| crystal | space group | system | theory | remark | result |
|---|---|---|---|---|---|
| eta-AuSn4 | Ccce | (010) face, thickness t = 11.8 Å | optB88-vdW | doubtful | mean density of states in a window of roughly ±0.2 eV centred on EF 0.527 states/eV per atom |
| PtTe | R-3m | - | LDA (VWN)+SOC | - | mean density of states in a window of roughly ±0.2 eV centred on EF 0.488 states/eV per atom; average Fermi velocity 7.667 10⁵ m/s |